DFT results

amorphous InGaZnO4, O atom (neighbours Zn at 1.94 Å (which has 5 O), Ga at 2.00 Å (5 O), Zn at 2.05 Å (4 O), In at 2.11 Å (6 O); 2.43 Å from the defect) at interstitial H (charge -1; as H on metal; nearest metals Zn at 1.7 Å, Ga at 1.9 Å, In at 3.0 Å, In at 3.3 Å and Zn at 3.4 Å) | HSE06 ΔSCF on r2SCAN geometries (remark: not checked against measurements; a learned potential made the glass; usually not the lowest form at this charge; without the cell's charged background, about 0.2 eV higher per unit of positive charge) | O 1s core-level shift (CLS) from the mean O binding energy in the pristine film: -0.57 eV
α-cristobalite SiO2(101) with 4.9 single silanols per nm², O atom (in C10H25HfN2O; bonded to C and Hf; accepting an H bond from O) of the adsorbed product of the step O-Hf(NEtMe)3* + tBuOH → O-Hf(NEtMe)2(OtBu)* + HNEtMe (earlier: Hf(NEtMe)4 binds at O-H and loses NEtMe as HNEtMe), coverage 0.61 per nm² | PBEsol ΔSCF on r2SCAN+rVV10 geometries (remark: not checked against measurements; the product may have lower forms) | core-level O 1s binding-energy shift (relative to O bonded to H and C in gaseous tBuOH): -1.92 eV